DFT results

Formula & Symmetry & Case & Theory & Remark & Result \\
\hline
MgRuO4 & P21/c & (001) surface, 10.0 Å film & WC & - & density of states within about 0.2 eV of the Fermi energy 0.810 states/eV per atom \\
InOSc (10-11) & No. 166 & 8.9-Å-thick slab & GGA-PBEsol & - & surface energy per unit area 0.9 J m-2 \\
NbSe2 (niobium diselenide) & No. 194 & Ge_Se center (site 2 of 2), substituted fraction x = 1/32 & rVV10 & doubtful & ΔE_sub 2.3 eV \\
AuAg3In8 & Pm-3m & (111) surface, 11.4 Å film & HSE & doubtful & density of states within about 0.2 eV of the Fermi energy 0.237 states/eV per atom \\
Au7In6Sn2 & No. 146 & Zn_In center (11-fold site), substituted fraction x = 1/12 & DFT-LDA & - & density of states within about 0.4 eV of the Fermi energy 0.378 states/eV per atom \\
HfZrV4 & F-43m & neutral Zr-on-V antisite, 24-atom cell & HSEsol & - & density of states within about 0.4 eV of the Fermi energy 1.375 states/eV per atom \\
BaGeNi2 & No. 194 & - & r²SCAN+SOC & - & density of states within about 0.4 eV of the Fermi energy 0.666 states/eV per atom \\
Sc3Ga & P63/mmc & (10-10) surface, 10.7 Å film & DFT-LDA & - & computed energy gap 0.0 eV \\
MoSi8W3 & No. 123 & neutral Va_W center (site 1 of 2), 48-atom host supercell, chemical potentials taken from the elemental phases & GGA-PBEsol & - & ΔEf 3.6 eV \\
Be12Mo & No. 139 & neutral Va_Be center (14-fold site), molybdenum-rich, 52 atoms/cell & HSE & doubtful: it includes the strain energy of another functional's geometry & ΔEf 1.3 eV \\
Ti2TaCu6 & P6/mmm & - & HISS & - & computed energy gap 0.0 eV \\
Co2Fe3Mn3Ni2 & No. 99 & - & GGA-PBEsol & doubtful & ΔHf 0.0 eV/atom \\
HfFe5 & F-43m & Zr substituting for Hf, 1 in 4 & GGA-PBEsol & - & density of states within about 0.4 eV of the Fermi energy 0.933 states/eV per atom; spin polarisation of the electronic states near the Fermi level -24.53 %; total spin magnetic moment of the cell 40.05 μB; maximum spin magnetic moment on a single atom 2.829 μB \\
V12NiSi3 & Pmmm & neutral Si vacancy (site 2 of 2), 32-atom cell, from the pure elements & r²SCAN & - & ΔEf 4.8 eV \\
In5As2Sb3 & Imm2 & - & r²SCAN & - & a-axis length 4.513 angstrom; lattice constant b 22.54 angstrom; c lattice constant 6.370 angstrom; mass density 5.581 g/cc; avg. NN distance rNN 2.709 angstrom; shortest nearest-neighbor distance 2.649 angstrom \\
HfCrP & P-62m & - & PET-OMat-S (machine-learned potential) & without LO-TO splitting & maximum zone-center phonon frequency (no LO-TO splitting) 392 1/cm \\
Cu2TeY2 & No. 187 & Fe_Cu center (site 2 of 2), substituted fraction x = 1/12 & GGA-PBEsol & - & density of states within about 0.4 eV of the Fermi energy 0.699 states/eV per atom; spin polarisation of the electronic states near the Fermi level -4.43 %; total spin magnetic moment of the cell 0.329 μB; maximum spin magnetic moment on a single atom 0.472 μB \\
AuLaSn (110) & No. 216 & 4.9-Å-thick slab & r²SCAN & - & avg. NN distance rNN 2.855 angstrom; height difference between the highest and lowest nuclei in the film 2.386 angstrom; shortest nearest-neighbor distance 2.822 angstrom \\
Ir2CoZn & - & (110) film, about 8 Å thick, with Fe for the outermost Co & PBEsol+DMFT & - & largest paramagnetic-state d-shell local moment at long times 2.387 μB; instantaneous d-shell moment (maximum over sites) 2.648 μB \\
MgY2Au & - & (110) film, about 8 Å thick, with Pd for the outermost Au & HSE & - & work function 3.4 eV \\
CrCuAl & P4/nmm & (100) surface, 8.8 Å film & r²SCAN & - & density of states within about 0.2 eV of the Fermi energy 0.568 states/eV per atom \\
Ge2HfTaV2 & No. 99 & Zr_Hf center, substituted fraction x = 1/4 & optPBE-vdW & - & density of states within about 0.4 eV of the Fermi energy 0.506 states/eV per atom \\
copper molybdate-III & - & Co_Cu center, substituted fraction x = 1/4 & GAM & not the ground state; doubtful: the moment doesn't fit the electron count, so bands are partly filled on this k-mesh & computed largest gap near EF 0.440 eV; computed ε(lowest unoccupied) − ε(highest occupied) 0.000 eV \\
Pt3Ru & - & (110)-oriented slab, parent-cubic {100} orientation, thickness of about 10 Å, with replacement of the outermost platinum by gold & GGA-PBEsol & - & density of states within about 0.2 eV of the Fermi energy 1.163 states/eV per atom; spin polarisation of the electronic states near the Fermi level 4.29 %; maximum spin magnetic moment on a single atom 1.021 μB \\
GeS2Sc3 & No. 164 & Ta_Sc center (next to 6 S), 16.7% Ta doping & OFR2 & - & density of states within about 0.4 eV of the Fermi energy 0.454 states/eV per atom \\
Co2Ga3Mn & No. 123 & - & GGA-PBEsol & - & cell volume per atom 12 Å³/atom \\
NbW & - & (010)-oriented slab, approx. thickness: 11 Å, orientation: {100} (parent cubic basis) & HISS & - & computed energy gap 0.0 eV \\
At2Mn & No. 12 & - & r²SCAN+rVV10 & - & a-axis length 7.342 angstrom; lattice constant b 4.223 angstrom; c lattice constant 7.007 angstrom \\
VCr7 & I4/mmm & (100) surface, 10.0 Å film & vdW-DF2 & - & density of states within about 0.2 eV of the Fermi energy 0.916 states/eV per atom \\
wurtz-kesterite CoLi2S4Sn & - & Bi_Co center, substituted fraction x = 1/4 & r²SCAN+rVV10 & doubtful: it includes the strain energy of another functional's geometry & ΔE_sub 1.7 eV \\
Cd3Se4Sn & No. 121 & - & PET-OMat-S (machine-learned potential) & without LO-TO splitting & maximum zone-center phonon frequency (no LO-TO splitting) 162 1/cm \\
FeNTi3 (110) & No. 63 & 5.7-Å-thick slab & GGA-PBEsol & - & computed energy gap 0.0 eV \\